Calculated properties

formula	symmetry	functional	La 5d orbital occupancy per atom	barycentre of the filled part of the La 5d band referenced to the Fermi energy [eV]	La 4f orbital occupancy per atom	barycentre of the filled part of the La 4f band referenced to the Fermi energy [eV]	Al 3p orbital occupancy per atom	barycentre of the filled part of the Al 3p band referenced to the Fermi energy [eV]
La₃AlC₃	Pmma	r2SCAN+rVV10	2.0	-2.39	0.2	-2.03	2.0	-1.83